Simulation summary

compound, symmetry, system, theory, result
TaAgGe2, P4/nmm, -, PBEsol, formation energy from the elements -0.10 eV per atom
Bi3SbO2Te4, "Cm, #8", at the lattice parameters of Bi3SbO2Se4, HISS+SOC, computed band gap Eg 0.17 eV